Computed values

LAK with a full core hole on r2SCAN geometries gives an O atom (of a hydroxyl; neighbours Ga at 2.10 Å (which has 6 O), In at 2.13 Å (6 O), In at 2.33 Å (5 O); H at 0.980 Å; 0.98 Å from the defect) at interstitial H (charge +1; as a hydroxyl; nearest metals Ga at 2.3 Å, In at 2.4 Å, Ga at 2.5 Å, In at 2.7 Å and Ga at 2.8 Å) in amorphous In-Ga oxide (In:Ga = 1:5) (remark: such values missed their lab check; a learned potential made the glass) a ΔE_onset (O K-edge XAS, relative to the same atom without the defect) of 2.34 eV and a shift in the center of gravity of the O K-edge absorption relative to the same atom without the defect of 0.92 eV.
DFT-r2SCAN predicts that interstitial Pd in ferroelectric LiNbO3 (space group R3c) (remark: the guest may have taken a host atom's site; this charge state isn't settled) has a distance between Pd and its nearest neighbor O in the +5 charge state of 1.95 Å.
r2SCAN+rVV10 on rev-vdW-DF2 geometries gives an ordered monolayer of the thiol C6H5F9S (R-SH → RS* + H*, R = 1H,1H,2H,2H-perfluorohexyl, H* on a surface anion) on uncoated rutile-phase SnO2(110) (surface density 2.33 molecules per nm², 1 in each cell) (remark: this kind of calculation missed its lab check; sensitive to the slab's thickness; such changes were mostly too negative) a coating-induced vacuum level shift without band bending of -0.14 eV.
rev-vdW-DF2//r2SCAN+rVV10 gives the reaction B-O-H* + ZrCl4 → B-O-ZrCl3* + HCl (next cycle's ligand exchange; following O-H* + BCl3 → O-BCl2* + HCl and then O-BCl2* + H2O → O-BCl(OH)* + HCl and then O-BCl(OH)* + H2O → O-B(OH)2* + HCl; the grafted B is bonded to one O of the surface) on α-cristobalite SiO2(101) with a single-silanol density of 4.9 nm⁻² (periodic cell with a 1.63 nm² cross section) (remark: not checked against measurements) a reactant Ead (negative for exothermic adsorption) of -0.95 eV, an overall reaction energy ΔE (isolated reactants → isolated products) of -0.01 eV, a reaction energy from separated reactants to separated products at the most favorable site found of -0.26 eV, a reaction energy ΔE from non-interacting reactants to adsorbed products, desorption not included of -0.55 eV and an energy required to desorb the gaseous product of 0.54 eV.
ωB97M-V with measured sublimation enthalpies and rev-vdW-DF2's formation energy of the solid gives the reaction 1/3 Ru3(CO)12(g) + 3/2 AlH(CH3)2(g) → RuAl(s) + 1/2 Al(CH3)3(g) + 4 CO(g) + 3/2 CH4(g) (remark: this method missed its lab check) a ΔrH(298 K) of -1.30 eV.
DFT-HSE06 gives interstitial C near the SiO2/4H-SiC interfaces on both polar faces (model 3) (0.6 Å into amorphous SiO2 from interface 2, C face (000-1) of 4H-SiC against SiO2, bonded to 1 C + 1 O at charge +2 and to 1 C + 1 H + 1 O + 1 Si at charge -2) (remark: one site in one model; this method missed its lab check) an isotropic O-17 hyperfine coupling constant of the atom with the largest spin density, charge state +1 of -29.3 MHz.
RPBE on r2SCAN+rVV10 geometries gives a shorted metal-ferroelectric-metal structure of Pca2_1 HfO2(111) with Ru(0001) as top and bottom electrodes (6 cation planes thick, hcp Ru strained to fit the film, abrupt single-domain model, polarization counted from cubic fluorite, with 1 O removed for each outermost cation at its top interface, polarized toward the top interface) (remark: not checked against measurements; includes any change in the interface's reconstruction) an O extraction energy from the stoichiometric interface (μO from O2 at 0 K, no correction applied) of 3.57 eV per O removed.
DFT-r2SCAN predicts that HfO2:(Ga,V) in the polar Pca2₁ phase, on 9.38% and 9.38% of cation sites respectively (stress-free, one Hf26Ga3V3O64 SQS, monodomain, 1 = long axis, 3 = polarization direction with fluorite as the nonpolar reference) (remark: not checked against measurements; uncertain, as one strain is very soft) has a piezoelectric coefficient d31 of -312.6 pm/V, a piezoelectric coefficient d32 of 47.6 pm/V, a piezoelectric coefficient d15 of -472.6 pm/V and a piezoelectric coefficient d24 of -11.9 pm/V.
HSE06 ΔSCF on r2SCAN geometries predicts that a Zn atom (neighbours O at 1.93, 2.01 and 2.04 Å; H at 1.64 Å; nearest metal Zn at 2.92 Å; 1.64 Å from the defect) at an O vacancy holding two H (charge +2; as one H on metal and a hydroxyl; the missing O was bonded to 4 Zn; nearest metals Zn at 1.8 Å, Zn at 2.1 Å, Zn at 2.7 Å, Zn at 2.9 Å and Ga at 3.5 Å) in amorphous In-Ga-Zn oxide (In:Ga:Zn = 1:3:6) (remark: not checked against measurements; a learned potential made the glass; without the cell's charged background, about 0.2 eV higher per unit of positive charge) has a ΔBE(Zn 2p) relative to the Zn mean in the defect-free film of 0.31 eV.
DFT-HSE06 gives C_O + H near the interface of amorphous HfO2 on amorphous InGaZnO4 (distance from interface 1 into the amorphous InGaZnO4: 0.9 Å) (remark: one site in one model) a total spin magnetization in charge state +5 of 0.00 Bohr magnetons.
r2SCAN on r2SCAN+rVV10 geometries predicts that a Pca2_1 HfO2 (011) slab in vacuum (8 cation layers) ([001] polar axis, 1×2 in-plane cell, 3 F⁻ per 74 Å² cell added to the positive side, each paired with one F replacing O on the negative side) (remark: not checked against measurements; includes the effect of the field from its faces' net charge; the bare film is only metastable; it may have no barrier to the lower form; only metastable) has a ΔE per added surface charge pair vs. the bare slab (HF consumed, H2O released, ΔE < 0 is favorable) of -3.396 eV.
ωB97X-D3(BJ) gives the ligand redistribution TaH2Cl3(g) + BH3(g) → TaH3Cl2(g) + BH2Cl(g) a distance between the Ta and Cl atoms of the reacting bond in the first reactant of 2.28 Å, a Mayer bond index for the Ta-Cl bond that reacts in the first reactant of 1.21, a q_Hirshfeld(Ta) in the first reactant of 0.57 e, a B–H bond length (reacting bond, second reactant) of 1.20 Å, a B–H Mayer bond order in the second reactant (reacting bond) of 0.98 and a Hirshfeld charge at the B center of the second reactant of 0.18 e.